First-principles data

| crystal | symmetry | case | method | remark | result |
|---|---|---|---|---|---|
| ZrLa3Sb5 | P63/mcm | r2SCAN structure | DFT (PBEsol) | without dispersion, so weakly bound layers or chains may lie too far apart | ballistic conductance per unit area across the (0001) plane 0.307 ×10¹⁵ S/m²; ballistic conductance per unit area across the (10-10) plane 0.139 ×10¹⁵ S/m²; ballistic conductance per unit area across the (11-20) plane 0.141 ×10¹⁵ S/m²; ballistic conductance per unit area across the (10-11) plane 0.271 ×10¹⁵ S/m² |
| LuPt | Pnma | r2SCAN structure, axes b < c < a | LAK | - | ballistic conductance per unit area across the (001) plane 0.398 ×10¹⁵ S/m²; ballistic conductance per unit area across the (100) plane 0.497 ×10¹⁵ S/m²; ballistic conductance per unit area across the (010) plane 0.580 ×10¹⁵ S/m²; ballistic conductance per unit area across the (110) plane 0.558 ×10¹⁵ S/m²; ballistic conductance per unit area across the (101) plane 0.430 ×10¹⁵ S/m²; ballistic conductance per unit area across the (011) plane 0.499 ×10¹⁵ S/m² |
| NiLuP | P63/mmc | r2SCAN structure | r²SCAN + spin-orbit coupling | - | ballistic conductance per unit area across the (0001) plane 0.398 ×10¹⁵ S/m²; ballistic conductance per unit area across the (10-10) plane 0.449 ×10¹⁵ S/m²; ballistic conductance per unit area across the (11-20) plane 0.446 ×10¹⁵ S/m²; ballistic conductance per unit area across the (10-11) plane 0.448 ×10¹⁵ S/m² |
| SrZn2Ge2 | I4/mmm | r2SCAN structure | hybrid DFT (HSE06) | - | ballistic conductance per unit area across the (001) plane 0.191 ×10¹⁵ S/m²; ballistic conductance per unit area across the (100) plane 0.243 ×10¹⁵ S/m²; ballistic conductance per unit area across the (110) plane 0.238 ×10¹⁵ S/m²; ballistic conductance per unit area across the (101) plane 0.240 ×10¹⁵ S/m²; ballistic conductance per unit area across the (111) plane 0.237 ×10¹⁵ S/m² |
| Sc3P | Pnma | r2SCAN structure, axes c < a < b | DFT (r2SCAN) | - | ballistic conductance per unit area across the (111) plane 0.122 ×10¹⁵ S/m² |
| Sr2GeN2 | Cmce | r2SCAN structure, axes a < b < c | r²SCAN + spin-orbit coupling | its Fermi surface is small, so slight doping could change this greatly | ballistic conductance per unit area across the (111) plane 0.0304 ×10¹⁵ S/m² |
| ReAl6 | Cmcm | r2SCAN structure, axes b < a < c | DFT (r2SCAN) | - | ballistic conductance per unit area across the (001) plane 0.318 ×10¹⁵ S/m²; ballistic conductance per unit area across the (100) plane 0.190 ×10¹⁵ S/m²; ballistic conductance per unit area across the (010) plane 0.288 ×10¹⁵ S/m²; ballistic conductance per unit area across the (110) plane 0.242 ×10¹⁵ S/m²; ballistic conductance per unit area across the (101) plane 0.244 ×10¹⁵ S/m²; ballistic conductance per unit area across the (011) plane 0.285 ×10¹⁵ S/m² |
| Pd2LuSi2 | I4/mmm | r2SCAN structure | DFT (PBEsol) | - | ballistic conductance per unit area across the (001) plane 0.841 ×10¹⁵ S/m²; ballistic conductance per unit area across the (100) plane 0.589 ×10¹⁵ S/m²; ballistic conductance per unit area across the (110) plane 0.562 ×10¹⁵ S/m²; ballistic conductance per unit area across the (101) plane 0.644 ×10¹⁵ S/m²; ballistic conductance per unit area across the (111) plane 0.589 ×10¹⁵ S/m² |